DFT results

We ran HSE06 on the tungsten zinc oxide W2ZnO4 (Fd-3m, no. 227) and found that its density of states within about 0.4 eV of the Fermi level is 0.289 states/eV per atom. We ran optPBE-vdW on BeZn2Ge3As6 (C2, no. 5) and found that its density of states within about 0.4 eV of the Fermi level is 0.097 states/eV per atom. When Pd9CdIn2 (P-3m1) is calculated with HISS, the density of states within about 0.4 eV of the Fermi level is 0.468 states/eV per atom. We ran optB88-vdW on Sr3Ag2Sn2P4 (P-3m1) (on the lattice of Sr3Ag2Zn2P4) and found that its density of states within about 0.4 eV of the Fermi level is 0.190 states/eV per atom. When Nb4AsP3 (Cm, no. 8) is calculated with r2SCAN, the density of states within about 0.4 eV of the Fermi level is 0.239 states/eV per atom. When the vanadium ruthenium iridium oxide VRuIr2O8 (Immm, no. 71) is calculated with PBEsol+SOC, the density of states within about 0.4 eV of the Fermi level is 0.546 states/eV per atom, the largest spin moment on one atom is 0.695 μB and the largest orbital moment on one atom, in size is 0.032 μB. When the Ba-Zn-In compound BaZnIn (C2/m, no. 12) is calculated with PBEsol, the density of states within about 0.4 eV of the Fermi level is 0.665 states/eV per atom. We ran WC on the Nb-W-Zn compound Nb2WZn (P4/mmm, no. 123) and found that its density of states within about 0.4 eV of the Fermi level is 0.560 states/eV per atom. When the tungsten antimonide WSb2 (I4/mcm, no. 140) is calculated with PBEsol+SOC, the density of states within about 0.4 eV of the Fermi level is 0.644 states/eV per atom. We ran HSE06 on Sr4NiPtCu2P4 (Imm2, no. 44) (+2% biaxial strain in the (001) plane) (remark: doubtful) and found that its density of states within about 0.4 eV of the Fermi level is 0.193 states/eV per atom. We ran LDA on the Sr-Au-Sn compound Sr2Au2Sn (C2/m, no. 12) and found that its density of states within about 0.4 eV of the Fermi level is 0.360 states/eV per atom. We ran r2SCAN on SnGePb (P3m1) and found that its density of states within about 0.4 eV of the Fermi level is 0.255 states/eV per atom, its shear modulus (Hill average) is 17.95 GPa, its Young's modulus (Hill average) is 47.08 GPa, its elastic constant C11 is 63.22 GPa, its elastic constant C12 is 31.23 GPa and its elastic constant C13 is 26.35 GPa. We ran GAM on YLuSbTe (C2/m, no. 12) and found that its density of states within about 0.4 eV of the Fermi level is 0.405 states/eV per atom and its energy of mixing from Y2SbTe and Lu2SbTe in the R-3m structure is -1.476 meV/atom. We ran HSE06 on In3AsS2 (C2/m) and found that its density of states within about 0.4 eV of the Fermi level is 0.210 states/eV per atom. We ran r2SCAN on the silver copper gold phosphide Ag4CuAu3P4 (I-42m, no. 121) and found that its density of states within about 0.4 eV of the Fermi level is 0.364 states/eV per atom. When VIr3Al2 (P4/mmm) is calculated with r2SCAN, the density of states within about 0.4 eV of the Fermi level is 0.419 states/eV per atom and the highest zone-centre vibration of the computed cell is 403.4 cm⁻¹. When TiCo5 (Cmmm) is calculated with SOGGA11, the density of states within about 0.4 eV of the Fermi level is 1.246 states/eV per atom, the spin polarisation near the Fermi level is -32.96 % and the largest spin moment on one atom is 1.278 μB. When the La-Ag-Zn-Ga compound LaAgZnGa2 (F222, no. 22) is calculated with r2SCAN, the density of states within about 0.4 eV of the Fermi level is 0.384 states/eV per atom. When the Sc-Cu-Au-In compound Sc6CuAuIn4 (I4/mmm, no. 139) is calculated with vdW-DF3-opt2, the density of states within about 0.4 eV of the Fermi level is 0.862 states/eV per atom. When the Hf-Fe-Ni compound Hf8Fe3Ni (P422, no. 89) is calculated with HSE06, the density of states within about 0.4 eV of the Fermi level is 0.586 states/eV per atom. When Y6C3Se2S (C2/m, no. 12) (+1% biaxial strain in the (001) plane) is calculated with LDA, the density of states within about 0.4 eV of the Fermi level is 0.147 states/eV per atom. When YSc3S4 (Pm-3m) is calculated with PBEsol, the density of states within about 0.4 eV of the Fermi level is 0.507 states/eV per atom, the highest zone-centre vibration of the computed cell is 370.6 cm⁻¹ and the energy of mixing from YS and ScS in the Fm-3m structure is 33.12 meV/atom. When Sr3Ca3Pt3Ag2Au (C2, no. 5) (+2.4% biaxial strain in the (100) plane, other dimensions held) is calculated with rVV10, the density of states within about 0.4 eV of the Fermi level is 0.417 states/eV per atom. When In2B5N6P (R3m, no. 160) (on the lattice of Ga2B5N6P) is calculated with rev-vdW-DF2, the density of states within about 0.4 eV of the Fermi level is 0.152 states/eV per atom. We ran r2SCAN on Au6LiAgZn4 (I4/mmm) and found that its density of states within about 0.4 eV of the Fermi level is 0.244 states/eV per atom and its energy of mixing from Au3AgZn2 and Au3LiZn2 in the P4/mmm structure is -0.045 meV/atom. When CaMg2PdPt (Cmcm) is calculated with r2SCAN+SOC, the density of states within about 0.4 eV of the Fermi level is 0.344 states/eV per atom. When the Ta-Au compound TaAu (P4/mmm, no. 123) is calculated with rev-vdW-DF2, the density of states within about 0.4 eV of the Fermi level is 0.750 states/eV per atom. When BaCaSnBi (Pmmm) is calculated with PBEsol, the density of states within about 0.4 eV of the Fermi level is 0.514 states/eV per atom and the highest zone-centre vibration of the computed cell is 147.6 cm⁻¹. We ran LDA (VWN) on the Zr-Pd-Au compound ZrPd2Au (Fmmm, no. 69) and found that its density of states within about 0.4 eV of the Fermi level is 0.342 states/eV per atom. When VO3 (R-3m) is calculated with r2SCAN (remark: doubtful), the density of states within about 0.4 eV of the Fermi level is 0.382 states/eV per atom and the largest spin moment on one atom is 0.443 μB. We ran r2SCAN on the La-Pt-Cu-Au compound La3Pt6CuAu2 (C2/m, no. 12) and found that its density of states within about 0.4 eV of the Fermi level is 0.303 states/eV per atom, its shear modulus (Hill average) is 16.73 GPa, its Young's modulus (Hill average) is 48.15 GPa, its highest zone-centre vibration of the computed cell is 163.4 cm⁻¹, its energy of mixing from LaPt2Au and LaPt2Cu in the P4/mmm structure is 3.242 meV/atom and its Poisson's ratio (Hill average) is 0.439. We ran r2SCAN+SOC on VF3 (vanadium trifluoride) (Pm-3m, no. 221) (remark: doubtful: the run may have ended in a false, metastable or unconverged electronic or spin state) and found that its density of states within about 0.4 eV of the Fermi level is 0.607 states/eV per atom.